* a-InGaZnO4 cooled at a rate of 270 × 10¹² K/s, H atom (of a hydroxyl; nearest O at 0.978 and 1.86 Å; its O has Zn at 2.03 Å (which has 4 O), In at 2.21 Å (6 O), In at 2.62 Å (6 O)) at an O vacancy holding two H (charge +2; as one H on metal and a hydroxyl; the missing O was bonded to 1 In, 1 Ga and 2 Zn; nearest metals Ga at 1.8 Å, Zn at 2.1 Å, In at 2.3 Å, Zn at 2.5 Å and Zn at 3.3 Å): HSE06 on r2SCAN geometries (remark: such values missed their lab check, which had only other elements; a learned potential made the glass) quadrupole coupling C_Q of ²H 0.258 MHz, field-gradient asymmetry η 0.06
* amorphous In-Ga-Zn oxide (In:Ga:Zn = 3:1:2), H atom (neighbours In at 1.78 Å (which has 5 O), Ga at 2.16 Å (4 O); nearest O at 2.35 and 2.54 Å) at interstitial H (charge -1; as H on metal; nearest metals In at 1.8 Å, Ga at 2.2 Å, Zn at 2.3 Å, In at 3.1 Å and In at 3.3 Å): HSE06 on r2SCAN geometries (remark: such values missed their lab check, which had only other elements; a learned potential made the glass; usually not the lowest form at this charge) quadrupole coupling C_Q of ²H 0.062 MHz, field-gradient asymmetry η 0.12
* amorphous 1:1:2 indium-gallium-zinc oxide, H atom (neighbours Zn at 1.65 Å (which has 3 O), In at 2.10 Å (5 O); nearest O at 2.63 and 2.78 Å) at an O vacancy holding one H (charge +1; as H on metal; the missing O was bonded to 1 In and 2 Zn; nearest metals Zn at 1.8 Å, In at 2.0 Å, Zn at 2.8 Å, Zn at 2.9 Å and Zn at 3.0 Å): DFT-r2SCAN (remark: such values missed their lab check, which had only other elements; a learned potential made the glass) quadrupole coupling C_Q of ²H 0.043 MHz, field-gradient asymmetry η 0.64
* amorphous In2O3 (a-In2O3), H atom (of a hydroxyl; nearest O at 0.988 and 1.68 Å; its O has In at 2.12 Å (which has 6 O), In at 2.31 Å (6 O)) at interstitial H (charge -1; as a hydroxyl; nearest metals In at 2.6 Å, In at 2.6 Å, In at 2.8 Å, In at 2.9 Å and In at 3.0 Å): DFT-r2SCAN (remark: such values missed their lab check, which had only other elements; a learned potential made the glass; it may ionize in a larger cell; metals trap two of the electrons, and in HSE06 such forms are almost never as stable as charge +1; includes a lasting rearrangement of the glass) quadrupole coupling C_Q of ²H 0.222 MHz, field-gradient asymmetry η 0.02
* amorphous Ga-Zn oxide (Ga:Zn = 1:1), H atom (of a hydroxyl; nearest O at 0.973 and 1.93 Å; its O has Zn at 1.97 Å (which has 4 O), Zn at 1.98 Å (4 O), Zn at 2.26 Å (4 O)) at interstitial H (charge -1; as a hydroxyl; nearest metals Zn at 2.5 Å, Ga at 2.6 Å, Zn at 2.6 Å, Zn at 2.6 Å and Zn at 2.6 Å): DFT-r2SCAN (remark: such values missed their lab check, which had only other elements; a learned potential made the glass; it may ionize in a larger cell; metals trap two of the electrons, and in HSE06 such forms are almost never as stable as charge +1; includes a lasting rearrangement of the glass) quadrupole coupling C_Q of ²H 0.266 MHz, field-gradient asymmetry η 0.03
* amorphous In-Ga-Zn oxide (In:Ga:Zn = 1:3:2), H atom (neighbours In at 1.86 Å (which has 3 O), In at 1.98 Å (5 O); nearest O at 2.50 and 2.59 Å) at an O vacancy holding one H (charge -1; as H on metal; the missing O was bonded to 2 In, 1 Ga and 1 Zn; nearest metals In at 2.0 Å, In at 2.2 Å, Ga at 2.2 Å, Zn at 2.3 Å and Ga at 3.5 Å): HSE06 on r2SCAN geometries (remark: such values missed their lab check, which had only other elements; a learned potential made the glass; metals trap two of the electrons, and in HSE06 such forms are almost never as stable as charge +1) quadrupole coupling C_Q of ²H 0.061 MHz, field-gradient asymmetry η 0.33
* amorphous 1:1:4 indium-gallium-zinc oxide, H atom (of a hydroxyl; nearest O at 1.004 and 1.72 Å; its O has Ga at 1.92 Å (which has 4 O), Zn at 2.09 Å (4 O), Zn at 2.14 Å (4 O)) at interstitial H (charge +1; as a hydroxyl; nearest metals Ga at 2.5 Å, Zn at 2.5 Å, Zn at 2.5 Å, Zn at 2.6 Å and Zn at 2.9 Å): HSE06 on r2SCAN geometries (remark: such values missed their lab check, which had only other elements; a learned potential made the glass) quadrupole coupling C_Q of ²H 0.187 MHz, field-gradient asymmetry η 0.02
* amorphous 5:1:6 indium-gallium-zinc oxide, H atom (neighbours Zn at 1.59 Å (which has 3 O), Zn at 1.68 Å (4 O); nearest O at 2.30 and 2.51 Å) at an O vacancy holding one H (charge -1; as H on metal; the missing O was bonded to 2 In and 2 Zn; nearest metals In at 1.6 Å, In at 1.9 Å, In at 2.5 Å, Zn at 2.5 Å and Zn at 2.8 Å): HSE06 on r2SCAN geometries (remark: such values missed their lab check, which had only other elements; a learned potential made the glass; it may ionize in a larger cell; metals trap two of the electrons, and in HSE06 such forms are almost never as stable as charge +1; includes a lasting rearrangement of the glass) quadrupole coupling C_Q of ²H 0.072 MHz, field-gradient asymmetry η 0.41